Simulation summary

Si2CN4 (Aea2, no. 41), Mg_i
functional: HSE06
distance from the Mg atom to its nearest neighbour, N (charge +2): 2.14 Å
distance from the Mg atom to its nearest neighbour, N (charge +1): 2.04 Å
distance from the Mg atom to its nearest neighbour, N (charge 0): 2.02 Å